hexagonal Ta2Nb3N5 in P-6m2, V_{Nb}^{0} (site 1 of 2), 40 atoms per supercell; DFT (PBEsol); N(E) within ~0.4 eV of E_F 0.231 states/eV per atom
trigonal TiMoN2 in P-3m1, +0.5% biaxial strain in the (0001) plane; DFT (PBE); N(E) within ~0.4 eV of E_F 0.382 states/eV per atom
trigonal GaAlPSb (11-20) surface in P3m1, d_slab = 16.4 Å; DFT (PBEsol); average nearest-neighbor distance ⟨d_NN⟩ 2.431 Å; film thickness measured between the outermost atomic centers 15.50 Å; minimum nearest-neighbour distance 2.317 Å
Ra, (110) slab, approx. thickness 11 Å, Mo instead of the outermost Ra; DFT (r2SCAN); vacuum work function 3.56 eV
trigonal In2AlN3 in P3m1, V_{N}^{0} (site 6 of 6), 36 atoms per supercell; DFT (r2SCAN); average outward breathing displacement of the defect's nearest neighbours 0.068 Å; maximum host-atom displacement Δr_max 0.387 Å
orthorhombic Ti2CSi (0 1 0) surface in Pmc21, d_slab = 9.4 Å; RPBE; vacuum work function 4.13 eV
NiAs-type NiBi in P63/mmc, (10-10) surface, 3.6 Å film; DFT-LDA; N(E) within ~0.2 eV of E_F 1.380 states/eV per atom
monoclinic ZrTiN2O in Cc, Ti_{Zr}^{0}, 30 atoms per supercell; DFT (PBE); calculated largest gap near E_F 1.650 eV; calculated energy of the lowest unoccupied state relative to the highest occupied state 1.650 eV
wurtzite CdS; PBE0@PBE; calculated energy band gap 2.88 eV; vs lab value: band gap = 2.4 eV (295 K)
trigonal MgZnSSe (11-20) surface in P3m1, d_slab = 16.1 Å; HSE06@PBE; calculated energy band gap 3.13 eV
trigonal Ga3AlAs4 in P3m1, V_{Ga}^{0} (site 2 of 3), 32 atoms per supercell; DFT (PBE) (remark: doubtful: the moment doesn't fit the electron count, so bands are partly filled on this k-mesh); total spin moment per cell 0.773 Bohr magnetons; maximum atom-resolved spin moment 0.125 Bohr magnetons
tetragonal Pt2Cd3InZn2 in I4mm; PET-MAD-S 1.6 (machine-learned potential); mean atomic volume 17.6 Å³ per atom
trigonal LiCaGaAs2 (11-20) surface in P3m1, d_slab = 4.2 Å; DFT-LDA (remark: doubtful: it includes the strain energy of another functional's geometry); surface energy 0.72 J m⁻²
In4Al3GaSe12 in R3, neutral In vacancy (site 1 of 4), 40-atom cell; HSE03 (remark: doubtful); total spin moment per cell 1 Bohr magnetons; maximum atom-resolved spin moment 0.345 Bohr magnetons
hexagonal WO3 in P6/mmm, (11-20) surface, 12.3 Å film; MACE-MPA-0 (machine-learned potential); surface energy 1.19 J m⁻²
tetragonal HfTiSi2O8 in I-4m2; MS2; calculated energy band gap 2.90 eV
rhombohedral Au4Al (10-11) surface in R-3m, d_slab = 10.3 Å; DFT (PBEsol); vacuum work function 4.86 eV
Pd2Si in P31m, neutral Pd-on-Si antisite (site 2 of 2), 27-atom cell, Si-rich; PET-OMat-S (machine-learned potential); energy of formation 4.42 eV
β-Si3N4; hybrid DFT (HSE06); calculated largest gap near E_F 5.784 eV; calculated energy of the lowest unoccupied state relative to the highest occupied state 5.784 eV; vs lab value: Si3N4 (amorphous): band gap = 5.0 eV (298 K)
wurtzite GaN in P63mc, Mn substituting for Ga, 1 in 18; DFT (PBE) (remark: doubtful); total spin moment per cell 4 Bohr magnetons
tetragonal Cd2Zn3O5 in I-4m2; BLYP; calculated largest gap near E_F 0.230 eV; calculated energy of the lowest unoccupied state relative to the highest occupied state 0.230 eV; vs lab value: Cd0.4Zn0.6O (alloy, wurtzite, P63mc): optical gap = 2.95 eV (direct, electrodeposited polycrystalline film, optical transmission)
monoclinic InS in C2/m, free-standing 2D crystal, 3 monolayers; r²SCAN+D4; valence band maximum below the vacuum level 6.03 eV
ScGaAl6N8 in P1; PET-OMAD-S (machine-learned potential); incompressibility 187 GPa
trigonal Li2SnN2 (11-20) surface in P-3m1, d_slab = 9.8 Å; hybrid DFT (HSE06); valence band maximum below the vacuum level 5.11 eV
monoclinic Hf2SSe3 in Pm, free-standing 2D crystal, 1-layer; r²SCAN+rVV10 (remark: doubtful: it includes the strain energy of another functional's geometry); E_form -1.57 eV per atom
TiSi2-type TiGe2 (0 1 0) surface, d_slab = 6.4 Å; DFT (PBEsol); vacuum work function 4.65 eV
tetragonal AgBiMo2O8 in I-4; rVV10+U; electron effective mass 1.65 mₑ
CoB, (010) slab, approx. thickness 11 Å, Al instead of the outermost B; DFT (PBEsol); magnetic moment 0.08 μB/atom
monoclinic MnFe2Co2 (0 0 1) surface in C2/m, d_slab = 8.9 Å; DFT (PBEsol); surface energy 2.95 J m⁻²
monoclinic LiSn in P2/m; DFT (PBE); calculated energy band gap 0.00 eV; vs lab value: band gap = 0 eV (metallic, no gap)
In2SbP in P-4m2; DFT (PBEsol); mean atomic volume 29.8 Å³ per atom
L12 NiPt3; DFT (r2SCAN); N(E) within ~0.4 eV of E_F 1.210 states/eV per atom; spin polarisation near the Fermi level -42.69 %; maximum atom-resolved spin moment 1.031 Bohr magnetons